PET-OMat-S (machine-learned potential) run on Ti2AlCu (space group P4/mmm), neutral H interstitial, 32-atom cell, from the pure elements finished: E_form = -0.26 eV
SevenNet-l3i5 (machine-learned potential) run on magnesium indium aluminum oxide MgInAlO4 (space group Imma), Vac_In×, 28 atoms per supercell, pure elements as reference finished: E_form = 7.47 eV
r2SCAN+D3(BJ) run on TeSe (space group P2), Cu_i×, Se-rich environment, 24 atoms per supercell finished: E_form = 0.73 eV
GGA-PBEsol run on BiSbTe3, Vac_Te× (next to 1 Bi and 2 Sb) in a sheet, 20 atoms per supercell, pure elements as reference finished: E_form = 1.34 eV